Computed values

Sb1 Sr1 Ti1 [I4/mmm], using the SrScSb cell parameters by PBEsol => magnetic moment 0.53 Bohr magnetons per atom
Cr1 Cu1 Te4 [P2/m], (100)-plane biaxial strain: +1.5% by r2SCAN => magnetic moment 0.49 Bohr magnetons per atom
Mo1 V2 Zn1 [P4/nmm] by PBEsol+SOC => magnetic moment 0.20 Bohr magnetons per atom
Na2Rh [Fm-3m], at 3 GPa by PBEsol => magnetic moment 0.00 Bohr magnetons per atom